Computed values

[rev-vdW-DF2] solid Zr(C11H19O4)2(NEt2)2 (C11H19O4 has SMILES CC(C)(C)OC(=O)C=C([O-])OC(C)(C)C), molecular crystal, space group P-1, 4 formula units per primitive cell, hypothetical packing copied from the Hf analogue, an ordered model of a disordered crystal (remark: this method missed its lab check on differences between like compounds; this functional's sublimation energies depend on the pseudopotentials): static sublimation energy (no vibrations) = 170.7 kJ/mol, sublimation enthalpy at 298 K (estimated as the static energy minus 2RT) = 165.8 kJ/mol, energy to separate the crystal into unrelaxed molecules = 173.3 kJ/mol, energy change of a free molecule on relaxing from its shape in the crystal = -2.6 kJ/mol
[r2SCAN+rVV10//rev-vdW-DF2] the sublimation In2(CH2SiMe3)4(OiPr)2(s) → In2(CH2SiMe3)4(OiPr)2(g) (CH2SiMe3 has SMILES C[Si](C)(C)[CH2-]), molecular crystal, space group P-1, 2 formula units per primitive cell (remark: the same calculation in rev-vdW-DF2 missed its lab check on differences between like compounds): static sublimation energy (no vibrations) = 160.4 kJ/mol, sublimation enthalpy at 298 K (estimated as the static energy minus 2RT) = 155.4 kJ/mol
[rev-vdW-DF2] solid Al(iPr-amd)3, molecular crystal, space group R3, 1 formula unit per primitive cell, hypothetical packing copied from the In analogue, an ordered model of a disordered crystal (remark: this method missed its lab check on differences between like compounds; this functional's sublimation energies depend on the pseudopotentials): static sublimation energy (no vibrations) = 147.1 kJ/mol, sublimation enthalpy at 298 K = 143.7 kJ/mol, energy to separate the crystal into unrelaxed molecules = 151.1 kJ/mol, energy change of a free molecule on relaxing from its shape in the crystal = -3.9 kJ/mol
[PBE0-D4//rev-vdW-DF2] solid Y(C12H19N2)(C5H5)2 (C12H19N2 has SMILES CC(C)N=C([N-]C(C)C)C1=CC=CC1), molecular crystal, space group P21/c, 4 formula units per primitive cell (remark: the same calculation in rev-vdW-DF2 missed its lab check on differences between like compounds): static sublimation energy (no vibrations) = 118.7 kJ/mol, sublimation enthalpy at 298 K (estimated as the static energy minus 2RT) = 113.7 kJ/mol, D4 dispersion part of the static sublimation energy = 128.6 kJ/mol